Calculated properties

Calculations on the reaction Ir(EtCp)(chd)* → Ir(EtCp)* + chd* on Ir(211) (chd: 1,3-cyclohexadiene) with r2SCAN+rVV10//rev-vdW-DF2 (remark: this method puts whole depositions too far uphill) yield a reaction energy relative to isolated adsorbed species, without coadsorbate interactions of -1.68 eV.

With RPBE//rev-vdW-DF2, we obtain for the Langmuir–Hinshelwood reaction between Al(N(CH₃)₂)3* and RhCl(CO)₂* yielding Al(N(CH₃)₂)3Cl* and Rh(CO)₂* on the Al/Rh-terminated RhAl(110) slab (remark: this method puts whole depositions too far uphill) a reaction energy relative to isolated adsorbed species, without coadsorbate interactions of -0.11 eV.

Calculations on the reaction cyclo[C(CHC)CHCHCHCHCH]* → cyclo[C(CHC)CHCCHCHCH]* + H* on Ru(10-11) with rev-vdW-DF2 (remark: not checked against measurements) yield a reaction energy relative to isolated adsorbed species, without coadsorbate interactions of 0.23 eV.

Calculations on the reaction Rh(CH2CHCHCH2)* → Rh* + CH2CHCHCH2* on Rh(211) with r2SCAN+rVV10//rev-vdW-DF2 (remark: this method puts whole depositions too far uphill; the slab's lower magnetic state isn't used) yield a reaction energy relative to isolated adsorbed species, without coadsorbate interactions of -0.17 eV.